Computed values

Task: estimate the r²SCAN result for the Σ13(510) boundary of Cu with O occupying interstitial position 2.
Answer: GB segregation energy E_seg per defect -1.21 eV, grain boundary energy per unit area 0.36 J/m², excess volume ΔV/A 0.484 angstrom and specific grain boundary resistance 0.489 fΩ m²

Task: estimate the r²SCAN result for a-Ni0.50Si0.50/Si (contact sample 4, dopant: Sn_Si, plane 4, site 3, NN: 4 Si).
Answer: volume change on adding the dopant 7.19 Å³, energy change remaining after removal of the dopant 0.00092 eV and abs(ΔV) remaining after removal of the dopant 0.16 Å³

Task: estimate the r²SCAN result for the Cu Σ5(210) grain boundary (structure 2) with C at interstitial site 1, O at interstitial sites 2 and 3, and C substituted at the loose site.
Answer: GB segregation energy E_seg per defect -1.14 eV, grain boundary energy per unit area -1.45 J/m², excess volume ΔV/A 1.46 angstrom and specific grain boundary resistance 2.088 fΩ m²

Q: What does r²SCAN give for Sn for Si in the film (site 1, with 4 Ti and 3 Ge as neighbours) at a contact of amorphous Ti0.62(Si,Ge)0.38 on Si0.5Ge0.5, sample 3?
A: The volume change on adding the dopant is 7.44 Å³, the energy change remaining after removal of the dopant is 0.00050 eV and the abs(ΔV) remaining after removal of the dopant is 0.072 Å³.